DFT results

At the HISS level, a missing O atom with added H near the Al2O3-on-In-terminated-InP(001) interface (0.1 Å into the amorphous Al2O3 from interface 1, the upper cation-terminated (001) face of InP against Al2O3) (remark: one site in one model; shallow levels aren't counted; the passivant doesn't stay bonded at the defect; a nearby site is lower; a lower state of another sort isn't counted; includes a wider rearrangement of the stack) shows an equilibrium charge state with EF = E_VBM of InP of 3 e and a charge state with the lowest formation energy for EF at the CBM of InP of 0.00 e.

According to HSE06, a Sc(Sn) center in rutile O2Sn (P42/mnm, No. 136) (charge 0, spin 1/2, about Cs symmetry, nucleus: O with 2 Sn at 2.03 to 2.05 Å and 1 Sc at 2.09 Å, 2.95 Å from the atom with the most spin, mean of 2 alike) has an isotropic hyperfine interaction with the oxygen-17 nucleus of -3.83 MHz, a ¹⁷O dipolar hyperfine coupling T (A∥ = a_iso + 2T) of -4.23 MHz, an e²qQ/h for ¹⁷O of 5.01 MHz, an electric field gradient asymmetry parameter of 0.70, a net spin within the atom's Voronoi cell of 0.022 electrons and a s-projected spin magnetization within the atom's PAW sphere of 0.001 electrons.

At the HSE06 on r2SCAN geometries level, an O atom (bonded to 2 In, 1 Ga and 1 Zn at 1.86 to 2.29 Å) in amorphous In-Ga-Zn oxide (In:Ga:Zn = 5:1:3) (defect-free, quenched sample 6) (remark: such values missed their lab check; a learned potential made the glass; the sign means little, as η is near 1) shows a C_Q(¹⁷O) of -2.78 MHz.

According to harmonic transition-state theory on r2SCAN+rVV10//rev-vdW-DF2, Rh(CH2CHCH2)(CO)2(ads) → Rh(CO)2(ads) + CH2CHCH2(ads) on O-covered Rh(111), initial O coverage 7.9 atoms nm⁻² (cell cross-section 1.01 nm^2) (remark: the same calculation in rev-vdW-DF2 missed its lab check on clean surfaces' barriers; the layer rearranges into a higher form than its reference, and a lower one may exist; the search may have missed a lower arrangement of the layer; DFT didn't follow the whole path; the slab's lower magnetic state isn't used; may be too fast, as any rise to the separated fragments isn't counted) has a log10 k_fwd (s⁻¹) at 200 °C of -6.1, a log10 k_fwd (s⁻¹) at 300 °C of -2.9, a log10 k_fwd (s⁻¹) at 400 °C of -0.7 and a log10 of the reactive sticking probability at 300 °C, assuming no blocking by the layer of -0.2.

According to r²SCAN, an In atom (bonded to 5 O; 2.94 Å from the defect) at interstitial H (charge -1; as a hydroxyl; nearest metals In at 2.4 Å, In at 2.5 Å, In at 2.7 Å, In at 2.9 Å and In at 2.9 Å) in amorphous form of In2O3 (remark: such values missed their lab check, which had only other elements; a learned potential made the glass; it may ionize in a larger cell; metals trap two of the electrons, and in HSE06 such forms are almost never as stable as charge +1; includes a lasting rearrangement of the glass) has a C_Q(¹¹⁵In) of 265 MHz and a quadrupolar asymmetry parameter ηQ of 0.78.

At the ωB97M-V/SMD//B3LYP-D4 level, the aqueous cleavage of the Si-P bond of SiH2(OH)-PH2 (a cluster model of phosphorus-doped silicon) by water (helped by H3PO4) (3 added explicit waters, c(etchant) = 1 mol/L, along the associative path) (remark: this method missed its lab check; in ωB97M-V/SMD it lies below a neighboring minimum, so is no barrier from that side) shows a Gibbs energy ΔG at 25 °C of the third TS referenced to the separated reactants (Si–P bond rupture accompanied by 4 hydrogen transfers) of 31.5 kJ mol⁻¹.

According to HSE06, a near-interface Si dangling bond (three N neighbours) with an extra F, Si3N4 on polar-face GaN (Si3N4/GaN interface #2 (N-polar, (000-1)), 1.0 Å on the amorphous Si3N4 side) (remark: one site in one model) has a M_tot (spin) for charge state +2 of 0.00 μB, a length of the shortest bond formed by the F atom, with Si, charge state +2 of 1.604 Å and an IAO partial charge on F (charge state +2) of -0.52 e.

At the r2SCAN on r2SCAN+rVV10 geometries level, a surface Pt atom (bonded to 9 Pt, and to N of the adsorbate; 0.1 Å above the adsorbate-free surface's top heavy atom) beside intact adsorbed NH3 on clean Pt(111) (surface coverage 0.94 nm⁻²) shows a ground-state q_Bader(Pt) of 0.13 e and a Bader charge on Pt in the core-hole state, including the charge of the hole of 0.14 e.

According to LAK on r2SCAN geometries, an O atom (bonded to 1 In and 3 Zn; 3.18 Å from the defect) at an O vacancy (charge +2; the missing O was bonded to 2 In and 2 Zn; nearest metals Zn at 2.2 Å, Zn at 2.7 Å, In at 2.8 Å, In at 3.0 Å and Zn at 3.1 Å) in amorphous In-Zn oxide (In:Zn = 1:2) (remark: such values missed their lab check; a learned potential made the glass) has a C_Q(¹⁷O) of -2.68 MHz.

At the r2SCAN ΔSCF on r2SCAN+rVV10 geometries level, an N atom (bonded to 2 C and Zr) of intact adsorbed ZrCp(NMe2)3 on clean Al(111) (surface coverage 0.91 nm⁻²) (remark: not checked against measurements; partly dissociated, with a bond stretched by over 18%) shows an initial-state part of the N 1s shift (relative to N bonded to 2 C and Zr in gaseous ZrCp(NMe2)3, a mean over 3 such atoms, after adding the adsorbate-free surface's work function) of 1.53 eV.

At the transition-state theory with Eckart tunneling on r2SCAN-D4//ωB97X-D3(BJ) level, the gas-phase protolysis MoO2(acac)2 + CH3OH → MoO2(CH3O)(acac) + Hacac (Hacac: acetylacetone (enol), acac: acetylacetonate) (remark: the same calculation in ωB97M-V missed its lab check on rates; overstated, as the saddle lies below the reactants) shows a log₁₀ of the rate coefficient in cm³ molecule⁻¹ s⁻¹ at 100 °C in the high-pressure limit of -12.1, a log₁₀ of the rate coefficient in cm³ molecule⁻¹ s⁻¹ at 200 °C in the high-pressure limit of -12.7, a log₁₀ of the rate coefficient in cm³ molecule⁻¹ s⁻¹ at 300 °C in the high-pressure limit of -13.0 and a log₁₀ of the rate coefficient in cm³ molecule⁻¹ s⁻¹ at 400 °C in the high-pressure limit of -13.3.

According to PBEsol on rescaled r2SCAN geometries, a F(i) center in CHf (Fm-3m, No. 225) (energetically most favorable site, F from gaseous F2 dislodges C and takes its place, 6 Hf and 1 C around F, host C moved off regular sites) (remark: not checked against measurements) has a solution energy without ZPE correction of 0.31 eV and an energy of dissolution (r2SCAN ZPVE included) of 0.33 eV.

At the one-shot HSE06 on r2SCAN+rVV10 orbitals and geometries level, a vacuum-separated HfO2 (001) slab containing 6 cation planes and constructed from the antipolar orthorhombic structure (space group Pbca) (planes indexed using lattice constants 10.0, 5.2, 5.0 Å, surface oxygen replaced by NH, 2 on each face of the 52 Å² cell) (remark: not checked against measurements; the bare film is only metastable) shows a surface functionalization energy per O replaced by NH (from the bare film, reactant NH3, byproduct H2O, negative if downhill) of 0.578 eV.

At the PBEsol level, the band of the antisymmetric N-C stretch of CH3 bonded to N (mixed with the rock of CH3 bonded to N; one mode per cell) at the reacting site after the step SiMe3(NMe2) → SiMe3* + NMe2* on clean hexagonal La2O3(0001) (supercell cross-section 1.2 nm²) (remark: the product may have lower forms) shows a mean length of the bonds involved in the stretch of 1.447 Å.

According to HSE06 on r2SCAN geometries, an H atom (neighbours Ga at 1.56 Å (which has 3 O), Ga at 2.17 Å (5 O); nearest O at 2.47 and 2.60 Å) at an O vacancy holding one H (charge 0; as H on metal; the missing O was bonded to 4 Ga; nearest metals Ga at 1.7 Å, Ga at 2.2 Å, Ga at 2.2 Å, Ga at 2.3 Å and Ga at 3.4 Å) in amorphous form of Ga2O3 (remark: not checked against measurements; a learned potential made the glass; this form is never the stable one in HSE06) has an isotropic hyperfine coupling a_iso(¹H) of 34.6 MHz, a ¹H A-tensor principal value (smallest by absolute value) of 27.5 MHz, a principal value of A(¹H) with the second-largest magnitude of 28.4 MHz and a principal hyperfine parameter Aii of ¹H (largest in magnitude) of 48.0 MHz.

At the rev-vdW-DF2 level, the reaction Al(CH3CH(CH2)CH3)Br2* → AlBr2* + CH3CH(CH2)CH3* on Al-terminated D023-ZrAl3(110) (remark: this method puts whole depositions too far uphill) shows an energy change of the surface reaction, each species adsorbed on its own of 0.24 eV.

At the r2SCAN ΔSCF on r2SCAN+rVV10 geometries level, an O atom (bonded to H and C; donating an H bond to O) of intact adsorbed acetylacetone (enol) on clean (110) surface of In0.5Ga0.5As (surface coverage 0.69 nm⁻²) (remark: its lab check passed, but had no case like this; the alloy is an ordered stand-in; less sure, as electrons probably drifted into a level that the hole pulls down) shows an O 1s core-level binding energy (CLBE, from the surface's pre-adsorption vacuum level, aligned to one measured peak) of 538.53 eV.

At the RPBE//r2SCAN+rVV10 level, the etch step (*NH)2(*O)SiF + HF(g) + NH3(g) → (*NH)2SiF2 + *OH + NH3(g) (HF breaking the Si-O back bond, with NH3 as the proton's relay; NH in place of two of the site's O neighbours) on α-cristobalite SiO2(101) with 4.9 single silanols per nm² (1.63 nm² cell) (remark: not checked against measurements) shows an overall reaction energy (isolated reactants to isolated products) of 0.21 eV and an overall reaction energy at the best site identified (reactants and products both separated) of 0.09 eV.

According to harmonic transition-state theory on r2SCAN+rVV10//rev-vdW-DF2, the reaction Si2H6* → 2 SiH3* on Si-terminated C54-TiSi2(111) precovered with 5.9 I per nm² (cell cross-section 1.36 nm^2) (remark: the same calculation in rev-vdW-DF2 missed its lab check on clean surfaces' barriers; the surface itself rearranges; the layer has a lower arrangement that the search missed; the saddle has no imaginary mode on a rigid slab; the layer rearranges into a higher form than its reference, and a lower one may exist) has a log10 of the reverse reaction rate per site in s⁻¹ at unit coverages and 300 °C of -2.5.

According to ωB97M-V//ωB97X-D3(BJ), the gas-phase dissociation CoCp(CO)(NCMe)⁺ → Co(CO)(NCMe)⁺ + Cp (NCMe: acetonitrile) (remark: not checked against measurements; the double hybrid and the other functionals disagree) has a ΔE of dissociation at 0 K of 2.68 eV.

According to HSE06, polar orthorhombic HfO2 (space group Pca2_1) with 3.12% of the cations replaced by Sr and 3.12% by W (σ = 0, single SQS configuration, Hf30SrWO64) (remark: not checked against measurements) has a calculated VBM–CBM gap (counting any defect levels) of 4.01 eV.

At the PBEsol on HSE06 geometries level, the Al(Hf)–H(i) pair in HfO4Zr (Pc, No. 7) (polar orthorhombic phase, Hf and Zr in alternate (001) planes, charge -1, spin 1/2, about C1 symmetry, nucleus: Hf with 7 O at 2.06 to 2.34 Å, 3.28 Å from the atom with the most spin) (remark: this charge is never the stable one) shows a net spin within the atom's Voronoi cell of 0.080 electrons.

According to PBEsol, TiAl (P4/mmm) (L10 structure, in tension along [110], other stresses relaxed) (remark: past the first instability in r2SCAN) has a σ_true (tension, ε = 7.5%) of 8.13 GPa, a σ_true (tension, ε = 10%) of 9.52 GPa, a σ_true (tension, ε = 12.5%) of 10.4 GPa, a σ_true (tension, ε = 13.8%) of 10.5 GPa, a σ_true (tension, ε = 15%) of 10.4 GPa and a σ_true (tension, ε = 15.6%) of 10.3 GPa.

According to r2SCAN on r2SCAN+rVV10 geometries, an N atom (in C8H20N2OTa; bonded to 2 C and Ta) of the adsorbed product of the step O-Ta(NtBu)(NEt2)2* + H2O → O-Ta(NtBu)(NEt2)(OH)* + HNEt2 (earlier: Ta(NtBu)(NEt2)3 binds at O-H and loses NEt2 as HNEt2) on amorphous Ta2O5 with 4.7 OH per nm² (coverage 0.79 per nm²) (remark: one small patch, and a learned potential made the glass; the surface is metastable, as it has a lower form; the product may have lower forms) has a ground-state q_Bader(N) of -1.26 e, a Bader charge on N in the core-hole state, including the charge of the hole of -1.18 e and a Bader electron gain ΔN of the adsorbate in response to core ionization (overestimates the transferred charge) of 0.13.